| compound | system | method | remark | result |
|---|---|---|---|---|
| clean m-HfO₂(001) | surface Hf atom (bonded to 5 O, and to N of the adsorbate; 0.8 Å below the adsorbate-free surface's top heavy atom) beside intact adsorbed aniline, areal coverage of 0.95 per square nanometer | PBEsol ΔSCF on r2SCAN+rVV10 geometries | its lab check passed, but had no case like this; the surface is metastable, as it has a lower form; less sure for a transition metal in a compound | Hf 4f7/2 chemical shift referenced to the substrate's own Hf 4f7/2 line -0.04 eV |
| α-cristobalite SiO2(101) with 4.9 F per nm² | Hf atom (bonded to 4 Cl, and to F of the surface) of intact adsorbed HfCl4, coverage 0.61 per nm² | HSE06 ΔSCF on r2SCAN+rVV10 geometries | not checked against measurements; less sure for a transition metal in a compound | Hf 4f7/2 CLS relative to Hf coordinated to 4 Cl in an isolated HfCl₄ molecule -0.58 eV |